{"compound": "Pd8PbH4", "space_group": "I4/mmm", "method": "DFT-r2SCAN", "shear modulus [GPa]": 38, "Young's modulus [GPa]": 105}
{"compound": "Li5 P1 S1", "space_group": "P63/mmc, No. 194", "method": "derived from r2SCAN and from AFQMC on cohesion (with the RPA's size correction)", "cohesive energy by AFQMC per volume [eV/Å³]": 0.2098}